{"formula": "N(CH3)2/CoSi(100) adsorption system (Co/Si-terminated, precovered with 12.8 Si atoms nm⁻²)", "case": "surface cell area 1.17 nm²", "xc": "r²SCAN+rVV10//rev-vdW-DF2", "remark": "the same calculation in rev-vdW-DF2 missed its lab check on clean surfaces; the slab's lower magnetic state isn't used", "formation energy (against CH4(g), NH3(g) and H2(g)) [eV]": 0.98, "change in adsorption energy from the clean surface (positive if weaker) [eV]": 0.08}
{"formula": "SiH3SiH2SiH2 adsorbed on Si-terminated PtSi(011) (axes b < a < c) precovered with 3.8 CH3 per nm²", "case": "surface cell area 1.58 nm²", "xc": "rev-vdW-DF2", "remark": "this method missed its lab check on clean surfaces", "formation energy (against SiH4(g) and H2(g)) [eV]": -1.07, "change in adsorption energy from the clean surface (positive if weaker) [eV]": -0.02}
{"formula": "CH3O on Ir(211) in the presence of preadsorbed EtCp (1.6 ligands/nm²)", "case": "surface cell area 1.82 nm²", "xc": "r²SCAN+rVV10//rev-vdW-DF2", "remark": "the same calculation in rev-vdW-DF2 missed its lab check on clean surfaces", "formation energy (against CH4(g), H2O(g) and H2(g)) [eV]": 0.31}
{"formula": "O vacancy occupied by a single H atom in amorphous In-Sn-Zn-O (In:Sn:Zn = 1:1:1)", "case": "mean across sites, EF at CBM, reservoirs ½O2 and ½H2", "xc": "HISS", "remark": "a learned potential made the glass; not checked against measurements; some of its traps are shallow in r2SCAN, and may ionise in a larger cell; at some sites another trap is over 1 eV lower", "formation energy (charge -1) [eV]": 4.75}
{"formula": "CH2NN adsorbed on the Pt (111) facet", "xc": "r²SCAN+rVV10//rev-vdW-DF2", "remark": "the same calculation in rev-vdW-DF2 missed its lab check", "formation energy (against CH4(g), NH3(g) and H2(g)) [eV]": 3.23}
{"formula": "atomic N adsorbed on Al/Cu-terminated θ-CuAl2(101)", "xc": "r²SCAN+rVV10//rev-vdW-DF2", "remark": "the same calculation in rev-vdW-DF2 missed its lab check; the surface itself rearranges", "formation energy (against NH3(g) and H2(g)) [eV]": -0.30}
{"formula": "O interstitial near the amorphous Al2O3/amorphous InGaZn4O7 interface", "case": "a-Al2O3, 0.1 Å from interface 1, 2 O (q = +2) or 2 Al + 3 Zn (q = -2) neighbors, EF at a-InGaZn4O7 VBM, chemical potential from the O2 molecule", "xc": "HISS", "remark": "one site in one model; not converged with the cell's size; not checked against measurements", "formation energy (charge 0) [eV]": 1.11}
{"formula": "SiHI adsorbate on the Si termination of HfSi(210) (axis convention b < c < a)", "xc": "rev-vdW-DF2", "remark": "this method missed its lab check", "formation energy (against SiH4(g), HI(g) and H2(g)) [eV]": -2.05}
{"formula": "AlH on Al/Ru-terminated RuAl(110)", "xc": "optB88-vdW//rev-vdW-DF2", "remark": "the same calculation in rev-vdW-DF2 missed its lab check", "formation energy (against Al(s) and H2(g)) [eV]": -1.30}
{"formula": "interstitial oxygen near the interfaces of SiO2 with the two polar faces of 4H-SiC (model 3)", "case": "5.6 Å into the 4H-SiC from interface 1, the Si face, (0001), of 4H-SiC against SiO2, bonded to 1 C + 2 Si at charge +2, bonded to 4 Si at charge -2, Fermi level at the VBM of 4H-SiC, against O2 molecules", "xc": "HISS", "remark": "one site in one model; its depth differs with its charge; not checked against measurements", "formation energy (charge +2) [eV]": 0.33, "formation energy (charge +1) [eV]": 0.13, "formation energy (charge -2) [eV]": 6.93}
{"formula": "Zn-on-Al substitutional defect near the amorphous Al2O3/amorphous In3GaZn2O8 heterointerface", "case": "1.3 Å into the amorphous Al2O3 from interface 1, at a site bonded to 4 O, Fermi level at the VBM of amorphous In3GaZn2O8, against hcp Zn and fcc Al", "xc": "HSE06", "remark": "one site in one model; a hybrid's energy for a metal is a doubtful reference; not checked against measurements", "formation energy (charge 0) [eV]": 5.93, "formation energy (charge -1) [eV]": 6.84}
{"formula": "atomic O adsorbed on Al/Co-terminated CoAl(110) precovered with 6.6 AlCl per nm²", "case": "0.91 nm² cell", "xc": "RPBE//rev-vdW-DF2", "remark": "the same calculation in rev-vdW-DF2 missed its lab check on clean surfaces", "formation energy (against H2O(g) and H2(g)) [eV]": -0.14, "change in adsorption energy from the clean surface (positive if weaker) [eV]": 0.17}
{"formula": "O vacancy with one H inside, in amorphous SnZnO (cation ratio Sn:Zn = 1:2)", "case": "mean across sites, EF at CBM, reservoirs ½O2 and ½H2", "xc": "r²SCAN", "remark": "a learned potential made the glass; not checked against measurements; some of its traps are shallow in r2SCAN, and may ionise in a larger cell", "formation energy (charge -1) [eV]": 4.55}
{"formula": "Si vacancy near the interface of a HfO2/SiO2 stack on Si(001)", "case": "interface 1, SiO2 against the upper (001) face of Si, 3.0 Å into the Si, site bonded to 4 Si, Fermi level set to the Si valence-band maximum, relative to Si", "xc": "r²SCAN", "remark": "one site in one model; a nearby site is lower; a lower state of another sort isn't counted; not converged with the cell's size; not checked against measurements", "formation energy (charge +1) [eV]": 4.04}
{"formula": "amorphous indium gallium zinc oxide (In:Ga:Zn = 2:1:2 in atomic ratio) with interstitial oxygen", "case": "where the defect of charge 0 is a peroxide species, first O coordinated to Zn at 2.00 Å and In at 2.14 Å, second to Zn at 1.93 Å and In at 2.27 Å, EF at the bottom of the conduction band, with respect to 1/2 O2", "xc": "r²SCAN", "remark": "a learned potential made the glass; not checked against measurements, and a related check on crystals missed; one site in one model; includes a lasting rearrangement of the glass", "formation energy (charge -2) [eV]": 0.03}
{"formula": "Ta((CH3)3CN) adsorbed on Al-terminated Al3Ta(110) precovered with 17.2 Al per nm²", "case": "surface cell area 1.4 nm²", "xc": "RPBE//rev-vdW-DF2", "remark": "the same calculation in rev-vdW-DF2 missed its lab check on clean surfaces; the surface itself rearranges; the layer rearranges into a higher form than its reference, and a lower one may exist; an adsorbed state may be short-lived", "formation energy (against Ta(s), CH4(g), NH3(g) and H2(g)) [eV]": 4.82, "change in adsorption energy from the clean surface (positive if weaker) [eV]": 0.50}
{"formula": "an O vacancy near the interface of amorphous La2O3 on amorphous SiO2", "case": "1.5 Å into the amorphous SiO2 from interface 2, at a site bonded to 1 La + 2 Si, Fermi level at the VBM of amorphous La2O3, against O2 molecules", "xc": "r²SCAN", "remark": "one site in one model; includes a wider rearrangement of the stack; not converged with the cell's size; not checked against measurements", "formation energy (charge +2) [eV]": 1.78, "formation energy (charge +1) [eV]": 3.36, "formation energy (charge 0) [eV]": 5.35}
{"formula": "H adatom on the Ni-terminated (100) facet of δ-Ni2Si, with lattice parameters b < a < c and 5.7 CO per nm² preadsorbed", "case": "surface cell area 1.05 nm²", "xc": "r²SCAN+rVV10//rev-vdW-DF2", "remark": "the same calculation in rev-vdW-DF2 missed its lab check on clean surfaces", "formation energy (against H2(g)) [eV]": -0.28, "change in adsorption energy from the clean surface (positive if weaker) [eV]": 0.06}
{"formula": "germanium vacancy near the interface of HfO2/SiO2 on Si0.5Ge0.5(001) coherently strained to Si", "case": "1.7 Å into the Si0.5Ge0.5 from interface 1, the upper (001) face of Si0.5Ge0.5 against SiO2, at a site bonded to 4 Si, Fermi level at the VBM of Si0.5Ge0.5, against Ge", "xc": "HSE06", "remark": "one site in one model; a nearby site is lower; a lower state of another sort isn't counted; includes a wider rearrangement of the stack; not converged with the cell's size; not checked against measurements", "formation energy (charge -2) [eV]": 4.00}
{"formula": "a Ge vacancy near the interface of SiO2 on relaxed Si0.25Ge0.75(001)", "case": "6.1 Å into the Si0.25Ge0.75 from interface 2, at a site bonded to 3 Ge + 1 Si, Fermi level at the VBM of Si0.25Ge0.75, against Ge", "xc": "HISS", "remark": "one site in one model; not checked against measurements", "formation energy (charge 0) [eV]": 4.19, "formation energy (charge -1) [eV]": 4.51, "formation energy (charge -3) [eV]": 6.48, "formation energy (charge -4) [eV]": 7.88}
{"formula": "CHOH adsorbed on Ru(0001) precovered with 1.3 chd per nm²", "case": "1.59 nm² cell, chd: 1,3-cyclohexadiene", "xc": "r²SCAN+rVV10//rev-vdW-DF2", "remark": "the same calculation in rev-vdW-DF2 missed its lab check on clean surfaces; an adsorbed state may be short-lived; the search may have missed a lower arrangement of the layer", "formation energy (against CH4(g), H2O(g) and H2(g)) [eV]": 1.20}
{"formula": "Al(CH3)2Cp adsorbed on Al-terminated NiAl(100)", "xc": "r²SCAN+rVV10//rev-vdW-DF2", "remark": "the same calculation in rev-vdW-DF2 missed its lab check; an adsorbate's ring lies on the surface, and has nearly left its metal", "formation energy (against Al(CH3)2Cp(g)) [eV]": -2.79, "formation energy (against Al(s), CH4(g) and H2(g)) [eV]": 5.10}
{"formula": "O_i near the Al2O3/GaAs(001) interface with Ga termination", "case": "2.4 Å into the GaAs from interface 2, the lower cation-terminated (001) face of GaAs against Al2O3, bonded to 1 As + 1 Ga at charge 0, bonded to 4 Ga at charge -2, Fermi level at the VBM of GaAs, against O2 molecules", "xc": "HISS", "remark": "one site in one model; its depth differs with its charge; not checked against measurements", "formation energy (charge -1) [eV]": 1.75, "formation energy (charge -2) [eV]": 2.02}
{"formula": "HCOO adsorbed on Rh(211) precovered with 1.7 (EtCp) per nm²", "case": "1.78 nm² cell", "xc": "optB88-vdW//rev-vdW-DF2", "remark": "the same calculation in rev-vdW-DF2 missed its lab check on clean surfaces", "formation energy (against H2O(g), CH4(g) and H2(g)) [eV]": 0.39}